Computed values

Si(110), with one H on each top Si atom, etch step (*Si)(*SiH)2Si• + SF4(g) → (*Si)(*SiH)2SiF + SF3(g) (the dangling bond taking F from SF4), 1.25 nm² cell by r2SCAN+rVV10 -> change Δp in the outward component of the cell's electric dipole moment from the starting surface to the activated complex -0.31 e Å, Hirshfeld (stockholder) charge of the reacting silicon atom in the activated complex 0.08 e, Hirshfeld (stockholder) charge of the reacting sulfur atom in the activated complex 0.45 e, Hirshfeld (stockholder) charge of the reacting fluorine atom in the activated complex -0.19 e